Simulation summary

A C atom (in C10H24MoN3; bonded to N and 3 C; one of 2 alike) of the adsorbed product of the step O-H* + Mo(NtBu)2(NMe2)2 → O-Mo(NtBu)2(NMe2)* + HNMe2 on α-cristobalite SiO2(101) with 4.9 Q³ silanols/nm² (coverage 0.61 per nm²) was studied in r²SCAN+rVV10 (remark: the product may have lower forms), where its interatomic distance between bonded C and N atoms equals 1.45 Å, its C–C bond length equals 1.53 Å and its height relative to the topmost heavy atom of the surface before adsorption equals 2.6 Å.